Computed values

We ran GGA-PBEsol on a neutral Al vacancy (next to 4 Al, 6 Co and 4 Cu) in Co3CuAl2 (space group P4mm) (24-atom cell) (remark: doubtful) and found that its total spin magnetic moment of the cell is 10.29 Bohr magnetons.